Si, Ni at an interstitial site next to a substitutional S atom, charge +1, spin 1/2, about C1 symmetry, nucleus: Si with 4 Si at 2.34 to 2.36 Å, 7.01 Å from the atom with the most spin / HSE06 (remark: the isotropic part lacks core polarization) / Si-29 contact hyperfine constant -16.9 MHz / ²⁹Si dipolar hyperfine coupling T (A∥ = a_iso + 2T) -0.83 MHz
beta-Si3N4, Hf-on-Si substitution next to a C-on-Si substitution, charge -1, spin 1/2, about Cs symmetry, nucleus: Si with 4 N at 1.73 to 1.74 Å, 2.65 Å from the atom with the most spin, mean of 2 alike / HSE06 (remark: the isotropic part lacks core polarization) / Si-29 contact hyperfine constant -28.7 MHz / ²⁹Si dipolar hyperfine coupling T (A∥ = a_iso + 2T) -1.91 MHz
4H-SiC, Ti-on-Si substitution next to a C antisite on the Si site, 4H polytype, charge -1, spin 1/2, on the quasi-cubic site of Si and the quasi-cubic site of Si, about C1 symmetry, nucleus: Si with 4 C at 1.83 to 1.90 Å, 3.03 Å from the atom with the most spin / PBEsol on HSE06 geometries (remark: the isotropic part lacks core polarization) / Si-29 contact hyperfine constant -40.7 MHz / ²⁹Si dipolar hyperfine coupling T (A∥ = a_iso + 2T) -0.40 MHz
zircon-type HfSiO4, missing Hf atom next to a Si antisite on the Hf site, charge -1, spin 1/2, about C1 symmetry, nucleus: Si with 4 O at 1.59 to 1.67 Å, part of the defect, 3.94 Å from the atom with the most spin / PBEsol on HSE06 geometries (remark: the isotropic part lacks core polarization) / Si-29 contact hyperfine constant 0.03 MHz / ²⁹Si dipolar hyperfine coupling T (A∥ = a_iso + 2T) -0.17 MHz
zinc blende Si0.5Ge0.5, Cd-on-Si substitution, an ordered alloy, charge -1, spin 1/2, about Cs symmetry, nucleus: Si with 4 Ge at 2.38 to 2.41 Å, 6.24 Å from the atom with the most spin / HSE06 (remark: sensitive to the k-mesh; the isotropic part lacks core polarization) / Si-29 contact hyperfine constant -7.82 MHz / ²⁹Si dipolar hyperfine coupling T (A∥ = a_iso + 2T) -3.07 MHz